bare, unpassivated NiSi(010) (space group No. 62, Pnma setting, b shortest), surface Ni atom (bonded to 4 Si, and to S of the adsorbate; 0.3 Å above the adsorbate-free surface's top heavy atom) beside intact adsorbed BuSH, coverage 0.89 per nm²
functional: r2SCAN on r2SCAN+rVV10 geometries
remark: the thin slab distorts; the surface is metastable, as it has a lower form; at best metastable, as a reacted form is lower
ground-state QTAIM charge of Ni: -0.34 e
Bader charge of Ni with the core hole (hole charge included): 0.01 e

added Ni atom in organosilicate glass (SiCOH), methyl-to-silicon ratio 2:3, charge 0, mean over cells
functional: DFT-r2SCAN
remark: the glass is a bond-switching model; a saddle is unconfirmed
Q$_{Bader}$(Ni) at the saddle point of the migration path: 0.22 e
network deformation energy of the glass in the activated state of the diffusion hop: 0.47 eV

an extra Ni atom in borosilicate glass with four B to 15 Si, charge +2, mean over cells' lowest sites
functional: DFT-r2SCAN
remark: the glass is a bond-switching model
electrons lost by Ni according to Bader charge analysis: 1.36 e
M$_{tot}$: 2 μ_B